Computed values

A Zn atom (bonded to 3 O and 1 H; to 4 O without the defect; 1.84 Å from the defect) at an O vacancy holding one H (charge +1; as H on metal; the missing O was bonded to 2 Ga and 1 Zn; nearest metals Ga at 1.8 Å, Zn at 2.0 Å, Ga at 3.1 Å, Ga at 3.5 Å and Zn at 3.6 Å) in amorphous GaZnO_x (Ga/Zn = 1/1) was studied in DFT-r2SCAN (remark: not checked against measurements; a learned potential made the glass; without the cell's charged background, about 0.2 eV higher per unit of positive charge; with the core hole its sign may differ), where its initial-state Zn 1s core-level binding energy shift relative to the Zn average in the defect-free film equals 0.77 eV and its Zn 1s BE shift (initial state only, same atom, defective minus pristine) equals 0.82 eV.

An O atom (bonded to 3 Hf at 1.97 to 2.20 Å; 2.1 Å from the defect's centre; 3.3 Å into the amorphous HfO2 from the interface) at an O vacancy (charge 0; 4.2 Å into the amorphous HfO2 from the interface) in a stack of amorphous HfO₂ film on a monolayer of WS₂ was studied in r2SCAN ΔSCF on HSE06+D3(BJ) geometries (remark: atoms' shifts narrowly missed their lab check; one small model of the interface), where its O 1s core-level shift relative to the same atom in the defect-free structure equals 0.37 eV.

C₂H₅(a) → CH₃(a) + CH₂(a) on the rhodium (100) surface was studied in optB88-vdW//rev-vdW-DF2 (remark: not checked against measurements), where its reaction energy with each species adsorbed separately equals 0.12 eV.

the Si-Cl cleavage reaction between the OH⁻ anion and halogen-etched silicon in aqueous media (cluster model: Si(SiH₃)₃-Cl) (1 further explicit water, etchant at 1 mol/L, direct path with no adduct) was studied in ωB97M-V/C-PCM//B3LYP-D4 (remark: this method missed its lab check; with so few waters the separated reactants lie too high, so the etchant seems too reactive), where its G(reactant complex) − G(separated reactants) at 25 °C equals 30.1 kJ mol⁻¹ and its G_rel of the product complex (25 °C, reference: infinitely separated reactants) equals -129.2 kJ mol⁻¹.

orthorhombic antipolar ZrO₂ (space group No. 61, Pbca) containing yttrium on 12.5% of its cation sites and charge-balancing oxygen vacancies on 3.12% of its O sites (polar-phase (001) in-plane lattice, ε∥ = +2%, this phase in its lowest-energy epitaxial orientation, single quasirandom Zr₂₈Y₄O₆₂ supercell) was studied in r2SCAN+rVV10, where its effective coordination of Y atoms equals 6.7, its mean bond length around Y equals 2.300 Å, its effective coordination of Zr atoms equals 6.5, its mean bond length around Zr equals 2.152 Å, its effective coordination of O atoms equals 3.4 and its mean bond length around O equals 2.163 Å.

One Ne atom in Ga₂O₃ glass was studied in PBE0-D3(BJ) on r2SCAN+rVV10 geometries (remark: not checked against measurements; a learned potential made the glass), where its energy of solution at the energetically preferred site (w.r.t. the free gas, negative means bound, median of 5 model cells) equals 0.28 eV.

Within HSE06 on r2SCAN+rVV10 geometries, layered hexagonal GaN co-doped with 16.7 cat% Ca and 16.7 cat% Hf, held flat (lattice-matched in plane to wurtzite (0001), biaxially strained by +2%, one SQS supercell (Ga₃₂Ca₈Hf₈N₄₈)) (remark: not checked against measurements) is found to have a valence-band edge referenced to that of the wurtzite film, with anion-site alignment of 0.21 eV and a bottom of the conduction band relative to that in the wurtzite film after aligning at the anion sites of 0.31 eV.

Within B2GP-PLYP-D3(BJ)//ωB97X-D3(BJ), the gas-phase dissociative ionization e⁻ + FeCpEt(CO)2 → FeEt(CO)2⁺ + Cp + 2 e⁻ (remark: not checked against measurements; spin-contaminated) is found to have a 0 K thermochemical threshold energy of 11.18 eV.

the reaction (CH3)3CNH2* → CH3C(CH2)(CH3)NH2* + H* on Mo(110) precovered with 8.0 Cl per nm² (1.12 nm² cell) was studied in rev-vdW-DF2 (remark: this method missed its lab check on clean surfaces' barriers; the barrier may be too high, as the path starts above the reactants' lowest state), where its apparent activation barrier, referenced to the gas-phase reactant equals 0.97 eV and its ΔEa,app (covered − clean), with gas-phase reference states equals 1.68 eV.

Within rev-vdW-DF2 on r2SCAN+rVV10 geometries, the reaction Sn-O + CH3OH → Sn-OCH3 + H-O of one molecule with one Sn-O bond in amorphous SnO2 (at one 1.93 Å bond picked for a low transition state, with the attacked Sn bonded to 5 O, and the leaving O to 2 Sn at an angle of 141° to the bond) (remark: barely checked against measurements; a learned potential made the glass; other bonds change too; probably about 0.2 eV too low, to judge by coupled cluster on molecules; the search is unsure in glasses with a metal; the attacked bond doesn't fully break) is found to have a barrier height ΔE‡ relative to the infinitely separated molecule and glass of 2.00 eV and a ΔE‡ relative to the molecule's lowest minimum beside the bond of 0.58 eV.

Within DFT-r2SCAN, the (001) face of ZrAl₃ (zirconium trialuminide) (I4/mmm) (D023 structure, 17.2 Å slab, relaxed in the 1×1 cell, cut between atomic planes 2.14 Å apart, with 1 Al per cell outermost on one side and 2 Al per cell on the other, on the side cut with 1 Al per cell outermost, for the Al atom 2.06 Å below the outermost atom) (remark: r2SCAN probably overstates the clean faces' magnetism) is found to have an outward displacement from the ideal bulk position of 0.00 Å, an in-plane displacement from the bulk position of 0.00 Å, a net Bader charge of -0.32 e, a nearest Al–Zr separation of 2.814 Å and a magnetic moment on the atom of 0.00 Bohr magnetons.

the gas-phase dissociative ionization e⁻ + Rh(CO)(PMe3) → Rh(CO)⁺ + PMe3 + 2 e⁻ was studied in CCSD(T)//ωB97X-D3(BJ) (remark: not checked against measurements), where its 0 K thermochemical threshold energy equals 9.77 eV.

Within DD-PBE0 on HSE06 geometries, a Rh interstitial (Rhᵢ) in 4H-silicon carbide (4H stacking, Q = 0, electron spin 1/2, roughly C1 defect geometry) is found to have a total spin population on the C atoms of 0.62 electrons, a total spin population on the Rh atoms of 0.25 electrons and a total spin population on the Si atoms of 0.13 electrons.

AlH(CH₃)₂* → Al(CH₃)₂* + H* on Al/Ni-terminated NiAl(110) with 3.2 preadsorbed PF₃ per nm² (0.94 nm² surface supercell) was studied in r2SCAN+rVV10//rev-vdW-DF2 (remark: this method puts whole depositions too far uphill), where its reaction energy with each species adsorbed separately equals -0.14 eV.

Within r2SCAN ΔSCF on r2SCAN+rVV10 geometries, a surface O atom (bonded to 2 Hf, and to B of the adsorbate; 0.1 Å below the adsorbate-free surface's top heavy atom) beside intact adsorbed BCl3 on monoclinic HfO₂(001) hydroxylated to 7.6 bridged OH groups/nm² (adsorbate coverage of 0.95 per nm²) (remark: its lab check passed, but had no case like this) is found to have an O 1s binding energy (referenced to the vacuum level of the adsorbate-free surface, calibrated to one measured line) of 536.38 eV, an O 1s chemical shift referenced to the substrate's own O 1s line of 1.07 eV, an O 1s BE shift from the substrate line (initial-state part only) of 0.44 eV and a final-state component of the O 1s CLS (referenced to the substrate line) of 0.63 eV.

Y substituting for Hf adjacent to Al substituting for Hf (Y_Hf–Al_Hf) in ordered Hf₀.₅Zr₀.₅O₂ (Pc) (polar orthorhombic phase, Hf and Zr in alternate (001) planes, charge -1, spin 1/2, about C1 symmetry, nucleus: O with 1 Zr at 2.06 Å, 1 Hf at 2.10 Å and 1 Y at 2.14 Å, 2.92 Å from the atom with the most spin) was studied in DFT-HSE06 (remark: this charge is never the stable one), where its isotropic ¹⁷O HFCC equals -4.06 MHz, its ¹⁷O dipolar hyperfine coupling T (A∥ = a_iso + 2T) equals -3.54 MHz, its electric quadrupole interaction constant eQV_zz/h of O-17 equals 1.45 MHz, its ηQ equals 0.84, its local spin population from Voronoi analysis equals 0.019 electrons and its PAW-sphere s spin population of the atom equals 0.001 electrons.